formula, space group, case, theory, CQ(²⁵Mg) [MHz], net unpaired spin inside the atomic Voronoi polyhedron [electrons]
MgO, Fm-3m, "Li on Mg's site next to N on O's site, charge +3, spin 1/2, about Cs symmetry, nucleus: Mg with 5 O at 1.95 to 2.14 Å and 1 N at 2.34 Å, 2.34 Å from the atom with the most spin, mean of 2 alike", PBEsol on HSE06 geometries, 6.47, 0.007